DFT results

| Formula | Symmetry | Case | Method | Remark | Result | measured |
|---|---|---|---|---|---|---|
| Y3GeSe2 | C2/m | - | PBEsol | - | density of electronic states g(E) within roughly 0.4 eV on either side of the Fermi level 0.305 states/eV per atom; maximum zone-centre vibrational frequency of the computational cell 214.7 cm^-1 | - |
| RuSn2 | I4/mcm | - | revTPSS | - | density of electronic states g(E) within roughly 0.2 eV on either side of the Fermi level 0.637 states/eV per atom | - |
| B2PN | R3m | - | HSE06 | - | calculated energy gap 1.17 eV | - |
| In2Ga2N3As | Pmm2 | - | PET-OMat-S (machine-learned potential) | without LO-TO splitting | highest Γ-point phonon frequency 532 cm^-1 | - |
| Ag5Sn | R32 | +3.6% biaxial strain in the (10-10) plane | HSE06 | doubtful: the k-mesh, or the interpolation on it, may be too coarse | density of electronic states g(E) within roughly 0.2 eV on either side of the Fermi level 0.204 states/eV per atom | - |
| H | Pa-3 | at 2 GPa | HSE06+D3 | - | calculated smallest direct gap 11.36 eV | H2 (solid, P63/mmc) at ambient pressure: optical gap = 11.1 eV (solid hydrogen, absorption edge, approximate) |
| Ti2RhC | P6_3/mmc | - | MACE-MPA-0 (machine-learned potential) | - | ΔHf -0.77 eV/atom | - |
| Rb2ThAu2S4 | C2/m | - | r2SCAN | - | softest optical mode frequency at q = 0 (negative if unstable) 17.14 cm^-1 | - |
| Cu2ZnSiS2Te2 | C2 | (001) plane strained biaxially by +0.75% | HSE06 | without LO-TO splitting | highest Γ-point phonon frequency 475 cm^-1 | - |
| ZrPdIn | Cmcm | - | PBEsol | without LO-TO splitting | highest Γ-point phonon frequency 199 cm^-1 | - |
| GaAl3B2As6 | P3m1 | - | PBEsol | doubtful | c-axis lattice thermal conductivity at 300 K 14.27 W/m-K | - |
| In3GaAl2N6 | P3m1 | (0001) plane strained biaxially by +1.2% | PBEsol | - | calculated energy gap 0.51 eV | - |